DFT results

Compound  Case  Functional  Remark  O K-edge onset energy (σ = 0.25 Mb) [eV]  Centroid energy of the O K-edge absorption spectrum between 528 and 548 eV [eV]  E_peak (O K-edge XAS, peak 1 of 4) [eV]  E_peak (O K-edge XAS, 2nd of 4 peaks) [eV]  Position of the 3rd of 4 oxygen K-edge X-ray absorption peaks [eV]  Location of the 4th of 4 maxima in the O K-edge absorption cross-section [eV]
amorphous InGaZnO4 (cooled at 270 K/ps)  O atom (neighbours Ga at 1.86 Å (which has 4 O), In at 2.10 Å (5 O), In at 2.15 Å (5 O)), defect-free, quenched sample 1, 1 eV broadening, energy scale calibrated to ZnO's measured peak  r2SCAN with a full core hole  such values missed their lab check; a learned potential made the glass  531.71  538.27  533.2  536.8  541.1  546.7